Simulation summary

- SiBr$_{2}$CH$_{3}$ adsorbate on the Si termination of TiSi(210) (axis convention b < c < a): RPBE//rev-vdW-DF2 (remark: the same calculation in rev-vdW-DF2 missed its lab check) energy of formation from CH$_{4}$(g), SiH$_{4}$(g), HBr(g) and H$_{2}$(g) -1.68 eV
- amorphous HfO2 with 6.7 OH per nm², reaction C6H11O* + H2 → C6H12O + H* at a full inhibitor layer of 3-hexyne (bound by hexyne + H* → C6H11*; 2.5 per nm²), 1.19 nm² cell: optB88-vdW//r²SCAN+rVV10 (remark: r2SCAN+rVV10 missed its lab check on layers' densities and losses; one patch of a glass that a learned potential made; the reference surface relaxed to a lower form) energy of the adsorbed products relative to the separated reactants 1.14 eV, net reaction energy with reactants and products at infinite separation 2.46 eV, by-product desorption energy 1.32 eV
- isolated Pd⁰–Re⁰ atom pair, vs. E$_{cm}$, classical scattering on the repulsive part of V(r), lowest state found: scalar-relativistic r²SCAN (remark: not checked against measurements) transport cross section at 100 eV 4.94 Å², transport cross section at 300 eV 3.33 Å², transport cross section at 1000 eV 1.99 Å², transport cross section at 3000 eV 1.13 Å²
- zincblende CSi, Si monovacancy, minimum-energy configuration at every charge state: DD-r²SCAN (remark: the spin is unsure; not checked against measurements) ε(0/-) − E$_{v}$ 1.58 eV, dε(0/-1)/dP, referenced to the VBM -7 meV/GPa, pressure coefficient of the (0/-1) transition level relative to the conduction band, as depth below the CBM 5 meV/GPa